DFT-r2SCAN predicts that trigonal Sc$_{3}$CS$_{2}$ in P$\bar{3}$m1, #164 has a modulus of elasticity in shear of 86 GPa and an E of 208 GPa. DFT-HSE06 predicts that BPH6 in R3 has a calculated E$_{g}$ of 7.00 eV. r2SCAN+U gives monoclinic Cr$_{2}$P$_{2}$O$_{7}$ in C2/c, #15 a density of 3.46 g cm⁻³ and an energy relative to the most stable decomposition products of 38 meV atom⁻¹. DFT-r2SCAN predicts that orthorhombic CaTaS$_{3}$ in Pnma, #62 has a heat of formation of -1.58 eV per atom. DFT-r2SCAN gives monoclinic Hf$_{2}$TeSe$_{2}$S in P2/m, #10 a volume per atom of 28.1 Å^3/atom. DFT-r2SCAN predicts that the monoclinic NiV$_{2}$O$_{6}$(2 0 $\bar{3}$) surface in C2/m, #12 has a γ$_{surf}$ of 0.59 J/m2. r2SCAN's bands with HSE06's correction to the gap (with spin-orbit coupling) gives cubic Ca$_{6}$Sn$_{2}$NH in Fm$\bar{3}$m, #225 (temperature: 600, carriers: holes, doping: 19) a calculated band gap in the presence of spin-orbit coupling of 0.90 eV. r2SCAN+rVV10 gives Hg2AsF6 in P321 a net magnetic moment μ of 0.00 μB per atom. DFT-r2SCAN gives cubic Ni$_{3}$Be$_{5}$ in Im$\bar{3}$m, #229 a density of 5.37 g cm⁻³, an energy relative to the most stable decomposition products of 35 meV atom⁻¹, an atomisation energy per atom of 4.46 eV per atom and a D(E$_{F}$) of 0.40 per eV per atom. DFT-r2SCAN predicts that orthorhombic Y$_{2}$TaReB$_{8}$ in Pmc2$_{1}$, #26 has a heat of formation of -0.71 eV per atom. DFT-HSE06 predicts that Ca3MgTe4 in Pm-3m has a calculated E$_{g}$ of 0.98 eV. DFT-HSE06 gives orthorhombic RbZnIn$_{2}$P$_{3}$ in Ama2, #40 (temperature: 300) a lattice thermal conductivity along the most conductive direction at 300 K from the Boltzmann transport equation with HSE06 of 1.54 W/(m K), an average isotopically pure lattice thermal conductivity at 300 K (BTE, HSE06) of 1.27 W/(m K), a 4ph share of heat-carrying phonon scattering at T = 300 K in HSE06 of 21 %, a phonon mean free path at which the normalized cumulative κ$_{L}$ reaches 0.5 (BTE with HSE06, T = 300 K) of 5.3 nm, an a-axis lattice thermal conductivity at 300 K (BTE, HSE06) of 1.54 W/(m K) and a κ$_{ph}$,b (300 K, HSE06 BTE) of 1.09 W/(m K). r2SCAN+U gives orthorhombic PbCu$_{2}$Ge$_{2}$O$_{7}$ in Cmcm, #63 a volume per atom of 14.6 Å^3/atom. DFT-r2SCAN predicts that the (10-1) surface of LiCaCuSiS4 in P21/c (remark: perhaps lowered by a distortion) has a γ$_{surf}$ of 0.42 J/m2. DFT-HSE06 gives hexagonal AlNb$_{3}$O$_{6}$ in P6$_{3}$22, #182 a calculated E$_{g}$^dir of 2.30 eV. r2SCAN+rVV10 gives tetragonal LiPo$_{4}$Te$_{3}$ in P4/nmm, #129 a net magnetic moment μ of 0.00 μB per atom.